{"compound": "OH-terminated α-Al₂O₃(0001) with a bridging-OH coverage of 15.3 per nm²", "system": "reaction O-H* + GaMe3 → O-GaMe2* + CH4 (first ligand exchange), 1.37 nm² cell", "method": "rev-vdW-DF2//r2SCAN+rVV10", "remark": "r2SCAN+rVV10 missed its lab check on barriers", "activation barrier (from the adsorbed state) [eV]": 1.08, "transition-state energy (relative to the separated reactants) [eV]": 0.09, "reverse barrier (from the adsorbed products) [eV]": 1.25, "overall barrier (largest rise from any state to a later one, desorption included) [eV]": 1.08}
{"compound": "HI adsorbate on RuAl(100), Al-terminated", "method": "rev-vdW-DF2", "I-H bond length within the adsorbate [Å]": 1.68}
{"compound": "amorphous SiO2", "system": "reaction Si-O + H2S → Si-SH + H-O of one molecule with one Si-O bond, at one 1.62 Å bond picked as typical, with the attacked Si bonded to 4 O, and the leaving O to 2 Si at an angle of 128° to the bond", "method": "r2SCAN+rVV10", "remark": "a learned potential made the glass", "calculated gap of the cell at Γ (before the molecule comes) [eV]": 6.22, "calculated gap of the cell at Γ (with the molecule beside it, before it reacts) [eV]": 4.42, "calculated gap of the cell at Γ (at the transition state) [eV]": 5.04, "calculated gap of the cell at Γ (in the product) [eV]": 4.80}
{"compound": "the gas-phase reaction AlH2I → AlH + HI", "method": "transition-state theory on r2SCAN-D4//ωB97M-V", "remark": "not checked against measurements; the saddle lies below the separated products", "log10 of the high-pressure rate constant in s⁻¹ (200 °C)": -15.1, "log10 of the high-pressure rate constant in s⁻¹ (300 °C)": -9.7, "log10 of the high-pressure rate constant in s⁻¹ (400 °C)": -5.9}
{"compound": "amorphous indium gallium zinc oxide with an atomic ratio of In:Ga:Zn = 2:1:1", "system": "O atom (bonded to 3 In and 1 Ga; 2.54 Å from the defect) at interstitial H (charge -1; as H on metal; nearest metals Ga at 1.6 Å, In at 2.1 Å, Ga at 2.9 Å, Ga at 3.3 Å and Ga at 3.7 Å)", "method": "r²SCAN", "remark": "such values missed their lab check; a learned potential made the glass; usually not the lowest form at this charge; includes a lasting rearrangement of the glass", "quadrupole coupling C_Q of ¹⁷O [MHz]": 4.04, "field-gradient asymmetry η": 0.67}
{"compound": "wurtzite GaN with Mg on 8.33% of the cation sites and Hf on 8.33% of the cation sites", "system": "(0001) film at 0% biaxial strain, one quasi-random Ga40Mg4Hf4N48 cell", "method": "LDA", "remark": "not checked against measurements", "static permittivity perpendicular to c (at fixed strain)": 10.11, "static permittivity along c (at fixed strain)": 12.22}
{"compound": "gas-phase reaction Rh(cod)Cp → Rh(cyclo[CH2CH2CHCHCH2CHCHCH])Cp + H", "system": "cod: 1,5-cyclooctadiene", "method": "r2SCAN+rVV10//PBE0-D3(BJ)", "remark": "not checked against measurements", "reaction enthalpy at 298 K [kJ/mol]": 350.8}
{"compound": "acid hydrolysis of the Si–Si bond in the silicon cluster model SiH(SiH₃)(OH)-SiH₃ by H₃O⁺ in aqueous solution", "system": "3 further explicit waters, etchant at 1 mol/L, an alternative to the lowest path found, direct path with no adduct", "method": "ωB97M-V/SMD//B3LYP-D4", "remark": "this method missed its lab check; probably too high, as the hydronium must stay beside the bond", "Gibbs energy barrier at 25 °C (largest rise from the reactants or any minimum reached first) [kJ/mol]": 154.2}
{"compound": "an N vacancy near the interface of Si3N4 on the polar faces of GaN", "system": "4.0 Å into the amorphous Si3N4 from interface 2, the N face, (000-1), of GaN against Si3N4, at a site bonded to 3 Si", "method": "HSE", "remark": "one site in one model; shallow levels aren't counted; the defect moves or rebonds away from this site", "stable charge with the Fermi level at the VBM of GaN [e]": 3, "stable charge with the Fermi level at the CBM of GaN [e]": -1}
{"compound": "Ga₂O₃ in the amorphous state", "system": "O atom (bonded to 3 Ga; to 4 Ga without the defect; 2.19 Å from the defect) at an O vacancy (charge +2; the missing O was bonded to 3 Ga; nearest metals Ga at 2.1 Å, Ga at 2.4 Å, Ga at 3.0 Å, Ga at 3.2 Å and Ga at 3.5 Å)", "method": "r²SCAN", "remark": "such values missed their lab check; a learned potential made the glass; the structure isn't a minimum in HSE06; includes a lasting rearrangement of the glass", "quadrupole coupling C_Q of ¹⁷O [MHz]": 6.90, "field-gradient asymmetry η": 0.50}
{"compound": "clean CoSi₂(111) surface with Si–Co–Si trilayer termination", "system": "O atom (bonded to C and Al, and to Si of the surface) of intact adsorbed AlMe2(OiPr), coverage 0.91 per nm²", "method": "PBEsol ΔSCF on r2SCAN+rVV10 geometries", "remark": "not checked against measurements; at best metastable, as a reacted form is lower", "core-level O 1s binding-energy shift (relative to O bonded to C and Al in gaseous AlMe2(OiPr), after adding the adsorbate-free surface's work function) [eV]": 0.42}
{"compound": "the gas-phase dissociative electron attachment e⁻ + PF2Cl → PF2⁻ + Cl", "method": "B2GP-PLYP-D3(BJ)//ωB97X-D3(BJ)", "remark": "not checked against measurements", "thermochemical threshold energy at 0 K [eV]": 2.93}
{"compound": "Si(100)-(2×1):H,OH in which every dimer carries one OH and one H and every OH sits on the same side of the row", "system": "etch step (*Si)2(*SiH)Si(OH) + HF(g) → (*Si)2SiF(OH) + *SiH2 (HF breaking the Si-Si dimer bond), 1.18 nm² cell", "method": "transition-state theory on HSE06-D3(BJ)//r2SCAN+rVV10", "remark": "r2SCAN+rVV10 missed its lab check on barriers; a higher saddle may lie on the way; a lower path may exist", "log10 of the rate of crossing the barrier in s⁻¹ (from the gas at 1 Torr, per free site, 250 °C)": -9.4, "log10 of the rate of crossing the barrier in s⁻¹ (from the gas at 1 Torr, per free site, 600 °C)": -4.4, "log10 of the rate constant of crossing the barrier in s⁻¹ (from the adsorbed state, 25 °C)": -19.3, "log10 of the rate constant of crossing the barrier in s⁻¹ (from the adsorbed state, 250 °C)": -5.3, "log10 of the rate constant of crossing the barrier in s⁻¹ (from the adsorbed state, 600 °C)": 2.2}
{"compound": "gaseous GaH(NH2)", "system": "name: amidohydridogallium", "method": "ωB97X-D3(BJ)", "Hirshfeld charge on the Ga atom [e]": 0.29, "Hirshfeld charge on the lone H on the central Ga [e]": -0.12, "Hirshfeld charge on the amido ligand [e]": -0.18, "Hirshfeld spin population on the Ga atom": 0.79, "Hirshfeld spin population on the lone H on the central Ga": 0.14, "Hirshfeld spin population on the amido ligand": 0.07}
{"compound": "anatase (TiO₂)", "system": "interstitial Al (Alᵢ) diffusion, path: the lowest for long-range travel, charge +3", "method": "r²SCAN", "remark": "not checked against measurements", "lowest principal value of the saddle's elastic dipole less the ground state's orientation average (positive if it expands the crystal) [eV]": -4.0, "middle principal value of the saddle's elastic dipole less the ground state's orientation average (positive if it expands the crystal) [eV]": -1.4, "highest principal value of the saddle's elastic dipole less the ground state's orientation average (positive if it expands the crystal) [eV]": 4.7}
{"compound": "tetragonal SnP", "method": "GGA-PBEsol", "lattice constant a [Å]": 3.821, "lattice constant c [Å]": 5.934, "observed": "a = 3.831, c = 5.963 Å (GeP type, tetragonal, high-pressure phase quenched to ambient, powder X-ray diffraction)"}
{"compound": "low-density a-InGaZnO₄ (ρ = 4.75 g/cm³)", "system": "Ga atom (bonded to 4 O; 3.74 Å from the defect) at interstitial H (charge -1; as a hydroxyl; nearest metals Zn at 2.6 Å, In at 2.8 Å, In at 2.8 Å, Zn at 2.9 Å and Zn at 3.1 Å)", "method": "r²SCAN", "remark": "not checked against measurements; a learned potential made the glass; it may ionize in a larger cell; metals trap two of the electrons, and in HSE06 such forms are almost never as stable as charge +1; without the cell's charged background, about 0.2 eV higher per unit of positive charge; with the core hole its sign may differ", "initial-state Ga 1s binding-energy shift (relative to its element's mean in the defect-free film) [eV]": -0.05, "initial-state Ga 1s binding-energy shift (relative to the same atom without the defect) [eV]": -0.03}
{"compound": "β-Si₃N₄", "space_group": "P6₃/m, #176", "system": "As-for-N substitution (As_{N}), charge -1, spin 1/2, on the N site with 3 Si at a mean 1.74 Å, about C1 symmetry", "method": "PBEsol on HSE06 geometries", "remark": "this charge is never the stable one", "net spin on all the As atoms [electrons]": 0.01, "net spin on all the N atoms [electrons]": 0.37, "net spin on all the Si atoms [electrons]": 0.62}
{"compound": "amorphous ternary oxide containing gallium and zinc in a mole ratio of 5 to 1", "system": "Ga atom (bonded to 4 O; 2.48 Å from the defect) at interstitial H (charge +1; as a hydroxyl; nearest metals Ga at 2.5 Å, Zn at 2.6 Å, Ga at 2.8 Å, Ga at 3.4 Å and Zn at 3.5 Å)", "method": "HSE06 on r2SCAN geometries", "remark": "such values missed their lab check; a learned potential made the glass; includes a lasting rearrangement of the glass", "quadrupole coupling C_Q of ⁷¹Ga [MHz]": -17.2}
{"compound": "gaseous BaH2", "system": "name: barium dihydride", "method": "binary-encounter-Bethe (BEB) theory on Hartree-Fock orbitals with an ωB97M-V threshold", "remark": "not checked against measurements; too low, as an outer core shell is left out", "electron-impact ionization rate coefficient (Maxwellian electrons, kT = 2 eV) [m³/s]": 1.9e-15, "electron-impact ionization rate coefficient (Maxwellian electrons, kT = 3 eV) [m³/s]": 8.7e-15, "electron-impact ionization rate coefficient (Maxwellian electrons, kT = 5 eV) [m³/s]": 3.3e-14, "electron-impact ionization rate coefficient (Maxwellian electrons, kT = 10 eV) [m³/s]": 9.9e-14}
{"compound": "o-ZrO₂ (Pca21) with 6.25 cation % La filled layer by layer into adjacent cation planes stacked along [001] and compensating vacancies at 1.56% of the O positions", "system": "stress-free, Zr30La2O63 cell", "method": "GGA-PBEsol", "remark": "not checked against measurements", "lattice constant a [Å]": 5.268, "lattice constant b [Å]": 5.092, "lattice constant c [Å]": 5.112}
{"compound": "Ir in place of one Si atom 2.5 Å below the Ni/Si-terminated NiSi(111) surface", "system": "axes b < a < c, Ir relaxes off the site", "method": "RPBE on rescaled rev-vdW-DF2 geometries", "remark": "the same calculation in rev-vdW-DF2 missed its lab check on pure metals; a whole plane shifted sideways, so it may depend on the slab's size", "substitution energy (Ir taken from solid Ir, Si returned to solid Si) [eV]": 1.05, "segregation energy (from the like site 4.9 Å deep, negative if this site is favored) [eV]": -0.85}
{"compound": "one Cu atom on free-standing pristine monolayer 1H-MoS2, at 2% biaxial tension", "method": "RPBE on r2SCAN+rVV10 geometries", "remark": "not checked against measurements", "barrier to pass through the sheet from where it lands [eV]": 3.52}
{"compound": "the Ca vacancy on Ca-terminated I4/mmm Al4Ca(001)", "system": "ideal cut, lowest-energy termination", "method": "RPBE", "remark": "the same calculation in r2SCAN missed its lab check on pure metals' adatoms; uses lower magnetic states in which it wasn't relaxed; this ideal face wouldn't be stable in equilibrium", "migration barrier [eV]": 1.32}